DFT results

bare tetragonal W2N(001) (β-Mo2N structure type), reaction Hf(NMe2)4 → C8H23HfN4* + H* (by C-H scission, on the surface's metal atoms; Hf(NMe2)4 = tetrakis(dimethylamido)hafnium), lateral cell area: 1.46 nm² | r2SCAN+rVV10 (remark: the slab has a lower form) | C–H separation at the saddle point for the bond that breaks: 1.53 Å | lower bound on the magnitude of the imaginary vibrational frequency at the transition state: 1015 cm-1 | ΔE_ZPE of the transition state with respect to the isolated reactants: -0.04 eV
clean distorted cubic-phase TaN(100), reaction Ru(EtCp)2 → C14H17Ru* + H* (by C-H scission, on the surface's metal atoms; Ru(EtCp)2 = bis(ethylcyclopentadienyl)ruthenium), lateral cell area: 1.54 nm² | r2SCAN+rVV10 (remark: a structure isn't fully relaxed; the ideal slab's distortion is peculiar to this cell) | C–H separation at the saddle point for the bond that breaks: 1.22 Å | lower bound on the magnitude of the imaginary vibrational frequency at the transition state: 93 cm-1
clean (111) surface of copper, reaction Hf(MeCp)2Me2 → C14H19Hf* + H* (by C-H scission; Hf(MeCp)2Me2 = dimethylbis(methylcyclopentadienyl)hafnium), lateral cell area: 1.48 nm² | r2SCAN+rVV10 | C–H separation at the saddle point for the bond that breaks: 1.65 Å | lower bound on the magnitude of the imaginary vibrational frequency at the transition state: 1175 cm-1 | ΔE_ZPE of the transition state with respect to the isolated reactants: -0.23 eV
clean (110) surface of tantalum, reaction Hf(NMe2)4 → C8H23HfN4* + H* (by C-H scission; Hf(NMe2)4 = tetrakis(dimethylamido)hafnium), lateral cell area: 1.23 nm² | r2SCAN+rVV10 | C–H separation at the saddle point for the bond that breaks: 1.44 Å | lower bound on the magnitude of the imaginary vibrational frequency at the transition state: 1097 cm-1 | ΔE_ZPE of the transition state with respect to the isolated reactants: -0.12 eV
clean (111) surface of rhodium, reaction Ru(EtCp)2 → C14H17Ru* + H* (by C-H scission; Ru(EtCp)2 = bis(ethylcyclopentadienyl)ruthenium), lateral cell area: 0.99 nm² | r2SCAN+rVV10 (remark: crowded by its periodic images; r2SCAN+rVV10's magnetism here may be an artefact) | C–H separation at the saddle point for the bond that breaks: 1.54 Å | lower bound on the magnitude of the imaginary vibrational frequency at the transition state: 770 cm-1
clean (0001) surface of ruthenium, reaction MeSO3H → CH3O3S* + H* (by C-H scission; MeSO3H = methanesulfonic acid), lateral cell area: 1.01 nm² | r2SCAN+rVV10 | C–H separation at the saddle point for the bond that breaks: 1.31 Å | lower bound on the magnitude of the imaginary vibrational frequency at the transition state: 570 cm-1
clean (111) surface of platinum, reaction Ru(acac)2(CO)2 → C12H13O6Ru* + H* (by C-H scission; Ru(acac)2(CO)2 = bis(acetylacetonato)dicarbonylruthenium), lateral cell area: 1.67 nm² | r2SCAN+rVV10 | C–H separation at the saddle point for the bond that breaks: 1.40 Å | lower bound on the magnitude of the imaginary vibrational frequency at the transition state: 851 cm-1 | ΔE_ZPE of the transition state with respect to the isolated reactants: -0.22 eV
bare C54-TiSi2(001), reaction Mo(PhEt)2 → C16H19Mo* + H* (by C-H scission; Mo(PhEt)2 = bis(ethylbenzene)molybdenum), 1.57 nm² cell | r2SCAN+rVV10 (remark: crowded by its periodic images; the slab has a lower form) | C–H separation at the saddle point for the bond that breaks: 1.35 Å | lower bound on the magnitude of the imaginary vibrational frequency at the transition state: 416 cm-1 | ΔE_ZPE of the transition state with respect to the isolated reactants: -0.15 eV